r²SCAN+rVV10 gives Mo1 Se4 Sn1 in Cm, monoclinic (at a pressure of 4 GPa) a maximum first-shell Sn–neighbour separation r_max of 2.772 angstrom and a relative change in volume ΔV/V0 of -7.784 %.